GaInB3Sb5 in Cm / PET-MAD-S 1.6 (machine-learned potential) / bulk modulus B 71 GPa
Sn2SiGe3 in I-4m2, (100) surface plane, H-terminated 4.2 Å slab / DFT (PBEsol) / conduction band minimum below the vacuum level 3.6 eV
Hf2GaN in P63/mmc, (10-10) surface, 13.8 Å film / PET-MAD-S 1.6 (machine-learned potential) / γ_surf 2.6 J/m^2
ZrMgO3 in I4/mcm / HSE06+BSE / real part of the complex refractive index at 589 nm with excitonic effects 2.193
Ir3MoO8 in R-3 / TM / average DOS within approximately ±0.4 eV of the Fermi level 0.373 states/eV per atom
Hg3Cd3MgS7 in P1, Al replacing Hg (site 1 of 3), substituted fraction x = 1/6 / r2SCAN meta-GGA / unit-cell edge length a 4.149 angstrom / unit cell dimension b 9.253 angstrom / c-axis lattice parameter 10.10 angstrom / average of the 4 shortest interatomic distances from the doping site 2.289 angstrom / relative change in volume per atom -0.920 %
Ag2Pd5La in I4/mmm, (100) surface plane, 8.3 Å thick film / HSE06 hybrid DFT / electron work function 4.0 eV
MoHfO4 in I41/amd, Bi replacing Mo, substituted fraction x = 1/4 / WC (remark: doubtful) / computed widest band gap in the vicinity of the Fermi level 0.386 eV
SnInSr2 in P21/m, (100) surface plane, 6.2 Å thick film / r2SCAN+SOC / average DOS within approximately ±0.2 eV of the Fermi level 0.508 states/eV per atom
PbHgEu in P63mc, (10-10) surface plane, 17.2 Å thick film / HSEsol / net magnetic moment μ 2.4 μ_B/atom
AlY3N in Cmcm, (110) surface plane, 13.6 Å thick film / HSE06 hybrid DFT / computed band-gap energy 0.0 eV
Al3BP2As2 in R3m, neutral As-on-P antisite (site 1 of 2), 32 atoms per supercell / HSE06 hybrid DFT / computed widest band gap in the vicinity of the Fermi level 1.442 eV / computed energy gap between occupied and unoccupied states 1.442 eV
AgAu3Sc2 in P4mm, (110) surface plane, 7.4 Å thick film / DFT (PBEsol) / electron work function 4.2 eV
Al4Ga2Ba, film with its surfaces parallel to the (110) planes, approximately 9 Å thick, indexed in the ordered unit cell, with In on the outermost Ga sites / r2SCAN meta-GGA / electron work function 3.9 eV
ReZnF6 in R-3, (11-20) surface plane, 12.9 Å thick film / r2SCAN meta-GGA / maximum local spin moment 1.772 μB
Zr6CI12 in R-3, neutral I vacancy (2-fold site), 38-atom cell / r2SCAN meta-GGA (remark: doubtful) / computed widest band gap in the vicinity of the Fermi level 0.478 eV